[HSE06 on r2SCAN geometries] amorphous In-Ga-Zn oxide (In:Ga:Zn = 4:1:1), In atom (bonded to 6 O; 3.77 Å from the defect) (the higher in coupling of 2 such) at an O vacancy (charge +2; the missing O was bonded to 2 In, 1 Ga and 1 Zn; nearest metals Ga at 2.3 Å, In at 2.3 Å, In at 2.5 Å, Zn at 2.7 Å and In at 3.6 Å) (remark: such values missed their lab check, which had only other elements; a learned potential made the glass; includes a lasting rearrangement of the glass): ¹¹⁵In quadrupolar coupling constant C_Q = 295 MHz